DFT results

## bcc V
DFT (PBEsol) results
lattice constant a: 2.959 Å
density: 6.532 g/cm³
mean distance to the nearest neighbour: 2.562 Å
mean distance from V to its 8 nearest neighbours: 2.562 Å
measured: a = 3.025 Å (bcc (A2), 293 K), density 6.1 g/cm³ (293 K)

## NbTaGe in P3m1
r2SCAN meta-GGA results
formation energy: 0.02 eV per atom